At the transition-state theory on rev-vdW-DF2//r2SCAN+rVV10 (no better than guessing on published processes) level, the initial uptake of MoO2Cl2 after the inhibitor butanoic acid (100 Pa; a layer with a one-molecule gap in each cell wherever it stays) on clean Mo(110) vs. a-Si<sub>3</sub>N<sub>4</sub> bearing 4.3 NH<sub>2</sub>/nm² and 4.3 NH/nm² (precursor at 10 Pa) (remark: this method missed its lab check on sticking probabilities; first steps on ideal surfaces, not a film's selectivity; one patch of a glass that a learned potential made; the slab has a lower form; this approach missed its lab check on selectivity) shows a log10 of the uptake rate on Mo(110) over that on Si3N4 (250 °C) of 11.3.